the aluminum hafnium zirconium carbide Al4HfZrC5 in #160 was studied in revPBE (remark: doubtful: it includes the strain energy of another functional's geometry), where its formation energy equals -0.44 eV per atom.